{"compound": "wurtzite aluminium arsenide", "system": "+3% biaxial strain in the (0001) plane, other dimensions held", "method": "GGA-PBEsol", "lowest zone-center optical phonon frequency (negative if imaginary) [cm^-1]": 70.70}
{"compound": "Ruddlesden-Popper distrontium titanate", "space_group": "I4/mmm, No. 139", "system": "+1.5% biaxial strain in the (100) plane", "method": "PET-MAD-S 1.6+D3(BJ) (machine-learned potential)", "lowest zone-center optical phonon frequency (negative if imaginary) [cm^-1]": 86.63}
{"compound": "Au3In4Sn2", "space_group": "P3m1", "method": "PET-OMat-S (machine-learned potential)", "lowest zone-center optical phonon frequency (negative if imaginary) [cm^-1]": 27.47}
{"compound": "InBNAs", "space_group": "R3m, No. 160", "method": "MACE-MPA-0 (machine-learned potential)", "lowest zone-center optical phonon frequency (negative if imaginary) [cm^-1]": 80.07}
{"compound": "InGaS2", "system": "sheet, -1% biaxial strain in its plane", "method": "GGA-PBE", "lowest zone-center optical phonon frequency (negative if imaginary) [cm^-1]": 54.09}
{"compound": "Li₂F", "space_group": "P3̄m1, No. 164", "system": "on the lattice of Ag2F", "method": "PBE+SOC", "lowest zone-center optical phonon frequency (negative if imaginary) [cm^-1]": 113.0}
{"compound": "Zn2NCl", "space_group": "P3m1", "system": "+3% biaxial strain in the (0001) plane, other dimensions held", "method": "SevenNet-0+D3(BJ) (machine-learned potential)", "lowest zone-center optical phonon frequency (negative if imaginary) [cm^-1]": 62.45}
{"compound": "Al₃SbAs₂", "space_group": "P3m1, No. 156", "method": "SevenNet-0 (machine-learned potential)", "lowest zone-center optical phonon frequency (negative if imaginary) [cm^-1]": 54.94}
{"compound": "half-Heusler CoNbSb", "space_group": "F4̄3m, No. 216", "method": "vdW-DF2", "lowest zone-center optical phonon frequency (negative if imaginary) [cm^-1]": 160.2}
{"compound": "ZrMoN2", "space_group": "P-3m1", "method": "PET-OMat-S (machine-learned potential)", "lowest zone-center optical phonon frequency (negative if imaginary) [cm^-1]": 144.6}
{"compound": "Zr₂CS₂", "space_group": "I4/mmm, No. 139", "method": "PBE+D3(BJ)", "lowest zone-center optical phonon frequency (negative if imaginary) [cm^-1]": 70.94}
{"compound": "TiMg₂GeO₆", "space_group": "R3, No. 146", "method": "SevenNet-l3i5 (machine-learned potential)", "lowest zone-center optical phonon frequency (negative if imaginary) [cm^-1]": 178.3}
{"compound": "omeiite (OsAs2)", "space_group": "Pnnm", "method": "GGA-PBE", "lowest zone-center optical phonon frequency (negative if imaginary) [cm^-1]": 127.8}
{"compound": "SnGeSi4N8", "space_group": "Pm", "method": "GGA-PBE", "lowest zone-center optical phonon frequency (negative if imaginary) [cm^-1]": 97.12, "average high-frequency dielectric constant": 4.769, "direction-averaged n(0)": 2.184}
{"compound": "wurtzite indium monophosphide", "system": "+4.5% uniaxial strain along [0001], other dimensions held", "method": "r²SCAN", "lowest zone-center optical phonon frequency (negative if imaginary) [cm^-1]": 58.56}
{"compound": "Al₂Rh", "space_group": "Fm3̄m, No. 225", "method": "GGA-PBEsol", "lowest zone-center optical phonon frequency (negative if imaginary) [cm^-1]": 254.4}
{"compound": "L12 Pt₃Ti", "space_group": "Pm3̄m, No. 221", "system": "-1.2% biaxial strain in the (001) plane", "method": "AM05", "lowest zone-center optical phonon frequency (negative if imaginary) [cm^-1]": 104.5}
{"compound": "Al₂CuAg", "space_group": "P2/m, No. 10", "system": "+2.4% biaxial strain in the (001) plane, other dimensions held", "method": "PET-OMAD-S (machine-learned potential)", "lowest zone-center optical phonon frequency (negative if imaginary) [cm^-1]": 54.10}
{"compound": "In₂NP", "space_group": "Pmn2₁, No. 31", "method": "GGA-PBEsol", "lowest zone-center optical phonon frequency (negative if imaginary) [cm^-1]": 41.87}
{"compound": "Ca₂KCsP₂", "space_group": "Pmmm, No. 47", "method": "PET-MAD-S 1.6 (machine-learned potential)", "lowest zone-center optical phonon frequency (negative if imaginary) [cm^-1]": 26.86}
{"compound": "TiWO5", "space_group": "Pmn21", "method": "MACE-MPA-0 (machine-learned potential)", "lowest zone-center optical phonon frequency (negative if imaginary) [cm^-1]": 35.91}
{"compound": "BaCaF2Cl2", "space_group": "R3m", "method": "SevenNet-l3i5 (machine-learned potential)", "lowest zone-center optical phonon frequency (negative if imaginary) [cm^-1]": 45.32}
{"compound": "AuNa₄KSb₂", "space_group": "R3̄m, No. 166", "method": "SevenNet-0+D3(BJ) (machine-learned potential)", "lowest zone-center optical phonon frequency (negative if imaginary) [cm^-1]": 29.03}
{"compound": "GeSi₅C₆", "space_group": "P31m, No. 157", "method": "PET-OMat-S (machine-learned potential)", "lowest zone-center optical phonon frequency (negative if imaginary) [cm^-1]": 225.7}